DFT results

Task: estimate the HSE06 on r2SCAN+rVV10 geometries result for La-substituted polar orthorhombic Hf0.5Zr0.5O2 with La on 6.25% of cation sites and 1.56% of the O sites vacant to compensate it ((001) film at -1% biaxial strain, one quasi-random Hf15Zr15La2O63 cell, lowest unconstrained path found for polarization reversal in 32 formula units).
Answer: calculated VBM–CBM gap (at the transition state) 5.2 eV

Task: estimate the DFT (r2SCAN) result for Lu/Nb co-doped tetragonal HfO2 (P42/nmc) with 3.12% Lu and 3.12% Nb on the cation sites (stress-free, one quasi-random Hf30LuNbO64 cell) (remark: not checked against measurements).
Answer: calculated VBM–CBM gap (counting any defect levels) 3.8 eV

Task: estimate the r2SCAN+rVV10 result for wurtzite GaN co-doped with Mg (8.33% of cation sites) and Hf (8.33% of cation sites) ((0001) film at 0% biaxial strain, one quasi-random Ga40Mg4Hf4N48 cell) (remark: the same calculation in HSE06 missed its lab check).
Answer: calculated VBM–CBM gap (counting any defect levels) 2.3 eV

Q: What does DFT (r2SCAN) give for wurtzite AlN co-doped with Ca (16.7% of cation sites) and Si (16.7% of cation sites) ((0001) film at +1% biaxial strain, one quasi-random Al32Ca8Si8N48 cell) (remark: the same calculation in HSE06 missed its lab check)?
A: The calculated VBM–CBM gap (counting any defect levels) is 2.8 eV.